crystal, theory, C-H bond length in the transition state (breaking bond) [angstrom], "abs(ν_imag) at the TS, rigid slab [cm⁻¹]", net charge on the adsorbate at the saddle point (Bader partitioning) [e], ZPVE correction to the forward barrier height [eV]
surface reaction cyclo[CCHCHCHCH](ads) → cyclo[CCCHCHCH](ads) + H(ads) on Mo(111), rev-vdW-DF2, 1.45, 799, -1.60, -0.19
the reaction cyclo[CH(O)CHCHCHCH]* → cyclo[CCH(O)CHCHCH]* + H* on Ru(10-15), rev-vdW-DF2, 1.55, 933, -1.08, -0.19